Task: estimate the LDA on r2SCAN+rVV10 geometries result for a free-standing (011) film of 5 cation layers cut from polar orthorhombic (Pmn21) HfO2 (indexed on a 3.4 × 5.1 × 3.8 Å cell, 1×2 cell, with 1 × (O²⁻ added on the positive face and O²⁻ taken off on the negative face) per 87 Å² cell) (remark: not checked against measurements; includes the effect of the field from its faces' net charge; it may have no barrier to the lower form; only metastable).
Answer: slab energy in excess of the bulk crystal divided by the total area of both surfaces 1.471 J m⁻² and ΔE vs. bulk monoclinic (P21/c) 499.9 meV per cation

Q: What does PBEsol on r2SCAN+rVV10 geometries give for a T-phase (P42/nmc) ZrO2 (110) film with 4 layers of metal ions and vacuum on both sides (hkl in the 3.6 × 3.6 × 5.2 Å cell setting, O → 2 F substitution at a coverage of 2 per 26 Å² on each surface) (remark: not checked against measurements; the film left that phase as it relaxed, and what it became depends on the search)?
A: The surface excess energy per unit area, averaged over the top and bottom surfaces and referenced to the crystal and free HF and H2O at 0 K is -1.408 J m⁻², the E_form referenced to monoclinic P21/c bulk and free molecular HF and H2O at 0 K is -502.5 meV per cation and the magnitude of the vacuum-level step across the film is 0.00 eV.

Q: What does one-shot HSE06 on r2SCAN+rVV10 orbitals and geometries give for a free-standing (112) film of 6 cation layers cut from tetragonal (P42/nmc) Hf0.5Zr0.5O2 (indexed on a 3.6 × 3.6 × 5.2 Å cell, Hf and Zr in alternate planes, bare) (remark: not checked against measurements; the film left that phase as it relaxed, and what it became depends on the search)?
A: The slab energy in excess of the bulk crystal divided by the total area of both surfaces is 1.425 J m⁻² and the ΔE vs. bulk monoclinic (P21/c) is 669.6 meV per cation.

Task: estimate the PBEsol on r2SCAN+rVV10 geometries result for a freestanding AlN thin film with (0001) orientation and 6 cation layers derived from the wurtzite structure (P63mc) ((2×2) surface cell, NH2⁻ on the positive face and H⁺ on the negative face, 4 of each added per 33 Å²) (remark: not checked against measurements; unsure, as the film's gap is nearly or fully closed in r2SCAN+rVV10; includes the effect of the field from its faces' net charge).
Answer: surface excess energy per unit area relative to the parent crystal and gaseous NH3 at 0 K, averaged over both sides 0.851 J m⁻², E − E(bulk P63mc wurtzite + free NH3) at 0 K 147.4 meV per cation and ΔE_rxn per pair of charges added to the faces (clean-slab reference, NH3 consumed, exothermic if negative) -2.872 eV